DFT results

compound  symmetry  system  method  result
B2 RuAl  Pm-3m  +1% biaxial strain in the (111) plane  rev-vdW-DF2  lowest optical phonon at the zone centre (negative if imaginary) 290.2 cm⁻¹
gallium aluminum arsenide Ga2AlAs3  No. 44  -2% biaxial strain in the (001) plane  PBEsol  mean in-plane stress, positive in tension -2.408 GPa
tungsten molybdenum sulfide W3MoS8  No. 187  -  r2SCAN+rVV10  mean electron mass 0.66 m_e
L12 AuCu3  No. 221  +0.8% biaxial strain in the (001) plane  r2SCAN  density of states within about 0.2 eV of the Fermi level 0.276 states/eV per atom; energy relative to the unstrained cell 0.673 meV/atom; mean in-plane stress, positive in tension 1.034 GPa